Simulation summary

Tl2SnTe3 [Pnma] by r2SCAN+rVV10 -> EFG Vzz (Sn) 6.04 ×10²¹ V/m², EFG asymmetry (Sn) 0.22
Y₃Au₂Zn₃ [Cmcm] by r²SCAN -> enthalpy of formation -0.64 eV atom⁻¹